DFT results

compound & space group & case & method & remark & result \\
\hline
NiCo$_2$In$_3$ intermetallic & P4/mmm & - & DFT-r2SCAN & - & density of states within about 0.2 eV of the Fermi level 0.487 states/eV per atom; spin polarisation near the Fermi level -20.62 %; largest spin moment on one atom 1.068 μB \\
TaNb$_6$Zn intermetallic & Pm$\bar{3}$ & - & r2SCAN+SOC & - & density of states within about 0.2 eV of the Fermi level 1.086 states/eV per atom \\
LaRu2GeP & I4mm & - & SCAN & - & density of states within about 0.2 eV of the Fermi level 0.410 states/eV per atom \\
TiIr intermetallic & Pmma & - & DFT (LDA) & - & density of states within about 0.2 eV of the Fermi level 0.856 states/eV per atom; mean Fermi velocity 4.155 10⁵ m/s \\
TaCu$_2$Al intermetallic & P4/mmm & - & WC & - & density of states within about 0.2 eV of the Fermi level 0.483 states/eV per atom; mean Fermi velocity 5.957 10⁵ m/s \\
HfTiFe4 & F-43m & - & GAM & doubtful & density of states within about 0.2 eV of the Fermi level 0.541 states/eV per atom; spin polarisation near the Fermi level -8.62 %; largest spin moment on one atom 2.468 μB \\
CoNiCuAl3 & P3m1 & +1.6% biaxial strain in the (11-20) plane & WC & - & density of states within about 0.2 eV of the Fermi level 0.416 states/eV per atom \\
Mo2Mn3Si & R-3m & on the lattice of Nb2Mn3Si & DFT-r2SCAN & - & density of states within about 0.2 eV of the Fermi level 0.844 states/eV per atom; spin polarisation near the Fermi level 17.99 %; largest spin moment on one atom 2.286 μB \\